Simulation summary

cubic Rb$_{2}$ScAgBr$_{6}$ (Fm$\bar{3}$m), (111) in-plane biaxial strain of +1.5% by optB88-vdW -> electron effective mass 0.52 m_e
2H-AgAlO$_{2}$ by PBE+D3(BJ) -> electron effective mass 0.47 m_e
rhombohedral ZnSnO$_{3}$ (R3c), (0001) in-plane biaxial strain of -3.6% by PW91 -> electron effective mass 0.20 m_e
cubic CsCuMoS$_{4}$ (F$\bar{4}$3m) by r2SCAN -> electron effective mass 1.09 m_e
monoclinic Zn$_{2}$GeSiN$_{4}$ (P2$_{1}$), shear strain of +2.25% between the [001] and [010] directions by PBE -> electron effective mass 0.27 m_e
CdBr2, sheet, on the lattice of HgBr2 by r2SCAN -> electron effective mass 0.48 m_e
rhombohedral Ta$_{2}$Mo$_{2}$O$_{11}$ (R$\bar{3}$m) by PBE+D3(BJ) -> electron effective mass 0.71 m_e
orthorhombic LaYAl$_{2}$O$_{6}$ (Imm2) by PBEsol -> electron effective mass 0.78 m_e
B3N2P (Imm2), +0.8% uniaxial strain along [100] by LDA -> electron effective mass 0.30 m_e
trigonal Cu$_{2}$InAlO$_{4}$ (P$\bar{3}$m1), (0001) in-plane biaxial strain of -0.8% by RPBE -> electron effective mass 0.51 m_e
YSi2TaO8 (I-4m2) by mBJ -> electron effective mass 2.95 m_e
orthorhombic WMoSSe$_{3}$ (Pmn2$_{1}$) by PBE+D3(BJ) (remark: doubtful) -> electron effective mass 0.51 m_e